DFT results

F/Si(100) at a coverage of 13.5 atoms/nm² (starting from the clean p(2×2) buckled-dimer surface), one impact of a neutral 50 eV Ar atom, incident at 75° from the normal, on a line that passes 1.42 Å from F 0.9 Å above the top and 1.69 Å from F 0.3 Å above the top, slab at 0 K, depths below the host's highest atom, negative above it
functional: r2SCAN molecular dynamics
remark: one trajectory, not a mean
projectile depth after 0.8 fs: -3.81 angstrom
projectile depth after 5 fs: -3.64 angstrom
projectile depth after 9.2 fs: -3.47 angstrom
projectile depth after 13.4 fs: -3.30 angstrom
projectile depth after 17.6 fs: -3.14 angstrom
projectile depth after 21.8 fs: -2.99 angstrom

clean W(100) surface, one impact of a neutral 25 eV He atom, incident along the normal, on a line that passes 0.35 Å from W 1.5 Å below the top and 1.87 Å from W 3.1 Å below the top, slab at 0 K, depths below the host's highest atom, negative above it
functional: r2SCAN molecular dynamics
remark: one trajectory, not a mean
projectile depth after 11.1 fs: 0.58 angstrom
projectile depth after 13.3 fs: 0.39 angstrom
projectile depth after 18.5 fs: -0.61 angstrom
projectile depth after 22.6 fs: -1.65 angstrom
projectile depth after 26.5 fs: -2.70 angstrom
projectile depth after 30.5 fs: -3.75 angstrom

two-dimensional MoS2 monolayer, one impact of a neutral 15 eV Ar atom, incident along the normal, aimed at a point 0.1 Å from the highest atom, which is S, on a line that passes 0.10 Å from S at the top and 1.73 Å from Mo 1.6 Å below the top, slab at 0 K, depths below the host's highest atom, negative above it
functional: r2SCAN molecular dynamics
remark: one trajectory, not a mean
projectile depth after 94.8 fs: -1.83 angstrom
projectile depth after 124.6 fs: -2.50 angstrom
projectile depth after 150 fs: -3.11 angstrom

clean Pt(111) surface, one impact of a neutral 14.3 eV Xe atom, projectile launched 45° from the normal, aimed to miss one top-layer platinum atom by 0.70 Å and another by 1.57 Å, 0 K substrate, depths taken from the highest host atom, negative above it
functional: r2SCAN molecular dynamics
remark: one trajectory, not a mean
projectile depth after 1.3 fs: -4.26 angstrom
projectile depth after 16.5 fs: -3.77 angstrom
projectile depth after 30.6 fs: -3.30 angstrom
projectile depth after 44.8 fs: -2.84 angstrom
projectile depth after 59 fs: -2.39 angstrom
projectile depth after 73.8 fs: -1.95 angstrom